Formula & Symmetry & Method & Result \\
\hline
BaN3Cl & P21/m & HSE06 & computed band gap 5.3 eV \\
ZrHgPbS4 & I-4 & HSE06 & energy of formation -0.8 eV per atom \\
CaSnSe2 & R-3m & HSE06 & computed least direct gap 1.46 eV \\
NaAgTe & Pnma & r2SCAN+rVV10 & computed least direct gap 0.92 eV \\
GaCa3N3 & Imm2 & r2SCAN, of the electrons alone, at long wavelengths & refractive index 2.369; birefringence 0.208 \\
NiBaAs & P63/mmc & r2SCAN & volume 24 Å³ per atom \\
AlZr5Sb3 & P63/mcm & PBEsol, quasi-harmonic to first order & mean linear thermal expansion from 300 to 1000 K by PBEsol 9.4 10⁻⁶/K; mean linear thermal expansion at 300 K by PBEsol 9.0 10⁻⁶/K; mean Grüneisen parameter at 300 K by PBEsol 1.70; thermal pressure coefficient at 300 K by PBEsol 3.24 MPa/K \\
IrRhMg2 & Imm2 & PBE & volume 16 Å³ per atom \\
Sc3Tc & Fm-3m & r2SCAN & energy of formation 0.0 eV per atom \\
RaLiF3 & P63/mmc & r2SCAN & electronic permittivity 2.54; lowest optical vibration at Γ 51 cm⁻¹; highest vibration at Γ, with the longitudinal shift 492 cm⁻¹ \\
ThSbTe2 & Amm2 & r2SCAN, for the best-conducting or the mean polarisation & energy of the lowest plasmon for the best-conducting or the mean polarisation 16.15 eV \\
TlAg2Ba & C2/m & PBEsol & volume 28 Å³ per atom \\
CaMgSn & P4/nmm & r2SCAN & net moment 0.0 μB per atom \\
Sr(SCN)2 (strontium thiocyanate) & C2/m & r2SCAN+rVV10 & energy of formation -0.5 eV per atom \\
W2NaO6 & P4/mmm & r2SCAN, from the optical spectrum & plasma energy of the free electrons 4.54 eV \\
In2BaBr4 & Pmn21 & r2SCAN+rVV10 & density-of-states mass of the electrons 1.14 mₑ; electron mass in the lightest direction 0.26 mₑ; electrons' distance to the next band at their edge 0.51 eV; density-of-states mass of the holes 1.77 mₑ; hole mass in the lightest direction 0.39 mₑ; hole mass in the heaviest direction 48.8 mₑ \\